First-principles data

## clean cubic TaN(100) in a distorted geometry, N atom (bonded to H, C and N, and to Ta of the surface) of intact adsorbed benzotriazole, coverage 0.65 per nm²
PBEsol ΔSCF on r2SCAN+rVV10 geometries results
remark: its lab check passed, but had no case like this; the thin slab distorts; the surface is metastable, as it has a lower form; the slab is probably too thin, so it may be 0.4 eV off
N 1s binding energy (referenced to the Fermi level, calibrated to one measured line): 400.80 eV
N 1s binding energy shift relative to the substrate peak: 2.16 eV

## bare TiN(100), N atom (in H3N2; bonded to 2 H and N, and to Ti of the surface) of the adsorbed product of the step N2H4 → NHNH2* + H* (N2H4 dissociates at a bond to H), coverage 0.86 per nm²
r2SCAN ΔSCF on r2SCAN+rVV10 geometries results
remark: its lab check passed, but had no case like this; the program warned about the relaxation's electronic state; the product may have lower forms
N 1s binding energy (referenced to the Fermi level, calibrated to one measured line): 400.81 eV
N 1s binding energy shift relative to the substrate peak: 3.59 eV
N 1s initial-state shift vs. the substrate line: 1.76 eV
relaxation contribution to the N 1s chemical shift with respect to the substrate peak: 1.83 eV

## hydroxylated anatase TiO2(001), with 4.7 terminal OH per nm², N atom (bonded to 3 C, and to Ti of the surface) of intact adsorbed NEt3, coverage 0.78 per nm²
PBEsol ΔSCF on r2SCAN+rVV10 geometries results
remark: the real surface's full reconstruction is left out; at best metastable, as a reacted form is lower
binding energy E$_b$ of the nitrogen 1s level with respect to the vacuum level of the surface without adsorbates (calibrated to one measured line): 404.69 eV

## amorphous Si$_2$N$_2$O with surface densities of 1.7 NH$_2$, 3.4 OH and 3.4 NH per nm², surface N atom (bonded to 2 Si, and to C of the adsorbate; 2.7 Å below the adsorbate-free surface's top heavy atom) beside reacted CF2 (inserted into a surface Si-N bond), coverage 0.85 per nm²
r2SCAN ΔSCF on r2SCAN+rVV10 geometries results
remark: its lab check passed, but had no case like this; one small patch, and a learned potential made the glass; the surface is metastable, as it has a lower form; other products may be lower
binding energy E$_b$ of the nitrogen 1s level with respect to the vacuum level of the surface without adsorbates (calibrated to one measured line): 403.16 eV
N 1s binding energy shift relative to the substrate peak: 0.96 eV
N 1s initial-state shift vs. the substrate line: 0.77 eV
relaxation contribution to the N 1s chemical shift with respect to the substrate peak: 0.19 eV